We ran DFT (r2SCAN) on Ca3ZnGe5O14 (P321) and found that its strongest infrared line is 716 cm-1, its strongest infrared line's intensity is 3431 km/mol, its total infrared intensity is 13884 km/mol and its highest polar longitudinal frequency is 870 cm-1.
When GePN3 (P21) is calculated with DFT (r2SCAN), the strongest infrared line is 1221 cm-1, the strongest infrared line's intensity is 1346 km/mol, the total infrared intensity is 6451 km/mol and the highest polar longitudinal frequency is 1342 cm-1.
We ran r2SCAN+rVV10 and r2SCAN on CsCd4As3 (P4/mmm) and found that its strongest infrared line is 106 cm-1, its strongest infrared line's intensity is 1174 km/mol, its total infrared intensity is 1829 km/mol and its highest polar longitudinal frequency is 191 cm-1.
We ran DFT (r2SCAN) on Ba3In2MoO9 (P-3m1) and found that its strongest infrared line is 157 cm-1, its strongest infrared line's intensity is 3009 km/mol, its total infrared intensity is 16987 km/mol and its highest polar longitudinal frequency is 754 cm-1.
We ran DFT (r2SCAN) on Na2Te4O9 (P-1) and found that its strongest infrared line is 603 cm-1, its strongest infrared line's intensity is 1414 km/mol, its total infrared intensity is 11039 km/mol and its highest polar longitudinal frequency is 819 cm-1.
We ran DFT (r2SCAN) on germanium dioxide (Cc) and found that its strongest infrared line is 840 cm-1, its strongest infrared line's intensity is 391 km/mol, its total infrared intensity is 1808 km/mol and its highest polar longitudinal frequency is 1017 cm-1.
We ran DFT (r2SCAN) on α-BaHf(PO4)2 and found that its strongest infrared line is 955 cm-1, its strongest infrared line's intensity is 2929 km/mol, its total infrared intensity is 10744 km/mol and its highest polar longitudinal frequency is 1195 cm-1.
When BaCaZnAs2 (Cmc21) is calculated with r2SCAN+rVV10 and r2SCAN, the strongest infrared line is 183 cm-1, the strongest infrared line's intensity is 381 km/mol, the total infrared intensity is 1413 km/mol and the highest polar longitudinal frequency is 255 cm-1.
When CaBi2RuO6 (C2) is calculated with r2SCAN and HSE06, the strongest infrared line is 384 cm-1, the strongest infrared line's intensity is 1564 km/mol, the total infrared intensity is 9130 km/mol and the highest polar longitudinal frequency is 643 cm-1.
When NaMg2(SO3)2(OH)·H2O (P-1) is calculated with r2SCAN+rVV10 and r2SCAN, the strongest infrared line is 3385 cm-1, the strongest infrared line's intensity is 1855 km/mol, the total infrared intensity is 10559 km/mol and the highest polar longitudinal frequency is 3672 cm-1.
When potassium neodymium tetraphosphate (P21) is calculated with DFT (r2SCAN), the strongest infrared line is 898 cm-1, the strongest infrared line's intensity is 1450 km/mol, the total infrared intensity is 13310 km/mol and the highest polar longitudinal frequency is 1330 cm-1.
We ran r2SCAN+rVV10 and r2SCAN on CdAlBiTe (R3m) and found that its strongest infrared line is 282 cm-1, its strongest infrared line's intensity is 355 km/mol, its total infrared intensity is 771 km/mol and its highest polar longitudinal frequency is 312 cm-1.
When potassium tetrabromoindate (Pnna) is calculated with r2SCAN+rVV10 and r2SCAN, the strongest infrared line is 226 cm-1, the strongest infrared line's intensity is 84.7 km/mol, the total infrared intensity is 442 km/mol and the highest polar longitudinal frequency is 252 cm-1.
We ran r2SCAN+rVV10 and r2SCAN on ZrSnSe4 (Imm2) and found that its strongest infrared line is 174 cm-1, its strongest infrared line's intensity is 577 km/mol, its total infrared intensity is 1339 km/mol and its highest polar longitudinal frequency is 298 cm-1.
We ran DFT (r2SCAN) on lanthanum vanadate (P21/c) and found that its strongest infrared line is 777 cm-1, its strongest infrared line's intensity is 1269 km/mol, its total infrared intensity is 5420 km/mol and its highest polar longitudinal frequency is 943 cm-1.
When YAgS2 (P-421m) is calculated with DFT (r2SCAN), the strongest infrared line is 200 cm-1, the strongest infrared line's intensity is 911 km/mol, the total infrared intensity is 1941 km/mol and the highest polar longitudinal frequency is 328 cm-1.